At the r2SCAN+rVV10 level, Ga$_4$Co$_2$Sc in R$\bar{3}$m shows a DOS within ~0.2 eV of E$_F$ of 0.528 states/eV per atom. At the DFT (PBEsol) level, Al$_4$CN$_2$Se in I$\bar{4}$2m shows an average volume per atom of 13.2 A^3/atom. According to SCAN, Ta$_2$TiGe$_2$ in P4/mbm has a DOS within ~0.2 eV of E$_F$ of 0.302 states/eV per atom. According to hybrid DFT (HSE06), Mo2TiSi2C5 in P3m1 has a DOS within ~0.2 eV of E$_F$ of 0.346 states/eV per atom. At the hybrid DFT (HSE06) level, Ga$_2$Al$_4$IrCe in P4/mmm (remark: doubtful: a missing or small moment may come from starting with too little spin, or none) shows a DOS within ~0.2 eV of E$_F$ of 0.332 states/eV per atom. According to hybrid DFT (HSE06), InAg$_2$Gd in P4/mmm (P4/mmm ordering, 67% unlike pairs) (remark: doubtful: it includes the strain energy of another functional's geometry) has an enthalpy of formation of -0.20 eV atom⁻¹. According to PBEsol+DMFT, Au$_4$Ni$_3$ in I4/mmm (uniaxial strain ε = -2.4% along [100]) has a largest paramagnetic-state d-shell local moment at long times of 0.397 μB, a largest instantaneous d-shell magnetic moment of 1.021 μB and a ratio of the quasiparticle effective mass to the band mass of 2.466. According to MACE-MPA-0 (machine-learned potential), Cu$_2$Ru in Cmcm has an average volume per atom of 12.7 A^3/atom. At the DFT (r2SCAN) level, Sn$_5$PbS$_6$ in C2/m shows a theoretical density of 5.522 g/cm3, an average nearest-neighbor distance ⟨d$_{NN}$⟩ of 2.864 Å, a unit cell dimension a of 7.162 Å, a b-axis length of 12.37 Å, a unit-cell parameter c of 7.147 Å and a cell angle beta (conventional cell) of 109.4 deg. According to MACE-MPA-0 (machine-learned potential), Mo$_4$Cr$_2$Nb$_3$ in P$\bar{3}$m1 (using the Nb$_3$W$_2$Mo$_4$ cell parameters) has a G$_H$ of 62.44 GPa, an aggregate Young's modulus Y (VRH) of 167.1 GPa, an elastic stiffness coefficient c$_{11}$ of 252.8 GPa, an elastic stiffness coefficient c$_{12}$ of 112.8 GPa, an elastic stiffness coefficient c$_{13}$ of 150.2 GPa and an elastic stiffness coefficient c$_{33}$ of 218.0 GPa. At the HSE06@PBE level, Al$_8$PAs$_3$Sb$_4$ in C2 (uniaxial [010] strain of +1.5%, laterally clamped) shows a calculated minimum direct band gap of 1.929 eV. At the BEEF-vdW level, Na$_2$Hg$_2$GeSn in P$\bar{6}$m2 shows a DOS within ~0.2 eV of E$_F$ of 0.400 states/eV per atom.